DFT results

| crystal | symmetry | case | theory | remark | result |
|---|---|---|---|---|---|
| tetragonal Hf₂Ti₂BiSb(100) surface | No. 107 | 7.9 Å thick film | DFT-PBEsol | - | calculated bandgap energy 0.0 eV |
| orthorhombic MgScInS₄ | No. 74 | Te_S center (next to 1 In, 1 Mg and 2 Sc), 1 of 16 replaced | BLYP | doubtful: it includes the strain energy of another functional's geometry | substitutional energy 1.4 eV |
| Ba2SrAu6 | P6/mmm | - | PET-OMAD-S (machine-learned potential) | without LO-TO splitting | highest phonon wavenumber at q = 0 (without LO–TO splitting) 132 1/cm |
| tetragonal NaAgTa₂N₄ | No. 82 | - | DFT-PBEsol | - | density ρ 7.686 g/cc; mean NN distance 2.046 Å; unit-cell edge length a 5.102 Å; unit-cell edge length c 9.109 Å; mean Na–neighbor distance (4 nearest neighbors) 2.383 Å; mean Ag–neighbor distance (4 nearest neighbors) 2.345 Å |